With LDA, we obtain for ZnBi2TiO6 (P4mm) a calculated energy band gap of 1.47 eV.